Calculated properties

Compound; System; Theory; Remark; Eq − ½(E_(q−1) + E_(q+1)) (> 0: charge state q never stable) [eV]
amorphous InGaZnO4 quenched at 3 K/ps; "O vacancy (charge +1; the missing O was bonded to 1 Ga and 2 Zn; nearest metals Ga at 1.8 Å, Zn at 2.1 Å, Zn at 2.1 Å, Zn at 3.2 Å and Zn at 3.5 Å)"; HSE06; "not checked against measurements; a learned potential made the glass"; 0.75